Simulation summary

Ge7SSe5Te [Cm]
functional: PBEsol
a: 6.808 Å
b lattice parameter: 3.939 Å
length of lattice vector c: 23.12 Å

HfNbMnCo [F-43m], neutral Hf vacancy, 32-atom cell
functional: PBEsol
electronic DOS in a window of about ±0.4 eV centered on the Fermi energy: 0.750 states/eV per atom
near-EF spin polarization: 16.38 %
total spin magnetic moment of the cell: 4.926 μB
largest local magnetic moment (spin contribution): 0.916 μB

CsCl-type CaHg [Pm-3m], (110) surface, 15.8 Å film
functional: rev-vdW-DF2
electronic DOS in a window of about ±0.2 eV centered on the Fermi energy: 0.659 states/eV per atom

zinc-blende InAs, Au replacing In, sublattice concentration 1/16
functional: PBEsol
remark: doubtful
ΔE_sub: 1.2 eV

ScAgTe2 [P-3m1], (11-20) surface, 10.4 Å film
functional: HSE06
calculated minimum direct energy gap: 1.467 eV

GaAl3N3Sb, ultrathin sheet
functional: TM
remark: doubtful
electronic DOS in a window of about ±0.4 eV centered on the Fermi energy: 0.139 states/eV per atom

RbAu3Si [R3], Ge replacing Si, sublattice concentration 1/7
functional: r²SCAN
a: 6.822 Å
length of lattice vector c: 8.789 Å
⟨dNN⟩ (dopant site, 6-fold coordination): 2.603 Å
lattice volume change on a per-atom basis: 0.744 %

L12 TaRh3 [Pm-3m], Pt substituting for Ta, 1 in 8
functional: r2SCAN+SOC
ΔE_sub: 3.1 eV

MnFe2Co(11-20) slab [P-6m2], 6.1 Å slab
functional: PBEsol
remark: doubtful
electronic DOS in a window of about ±0.2 eV centered on the Fermi energy: 1.176 states/eV per atom
near-EF spin polarization: -5.65 %
largest local magnetic moment (spin contribution): 2.672 μB

Be4SeO7 [R3]
functional: MACE-MPA-0 (machine-learned potential)
E_form: -1.2 eV per atom

CdHg5Se6 [P31m]
functional: HSE06
cell volume per atom: 29 Å³/atom

BaInAs(100) slab [Pnma], 7.8 Å slab
functional: r2SCAN+SOC
calculated bandgap: 0.0 eV

4H-ZnS, Sn replacing Zn (site 1 of 2), 25% Sn substitution
functional: GLLB-SC
calculated largest energy gap near the Fermi level: 1.510 eV
calculated occupied-unoccupied gap: 1.510 eV
measured: undoped ZnS (4H, P63mc): band gap = 3.85 eV

CaMg2S3 [P-3m1]
functional: HSE06
calculated minimum direct energy gap: 4.497 eV
reciprocal of the direction-averaged inverse hole effective mass: 0.509 m_0

Ba2HgSbBi [Cmc21], (100) surface, 9.8 Å film
functional: HISS
calculated minimum direct energy gap: 1.355 eV

Y2Pd6B [P4/mmm], neutral missing Y atom, supercell size: 36 atoms, reference: pure elements
functional: PBEsol
defect formation energy: 3.3 eV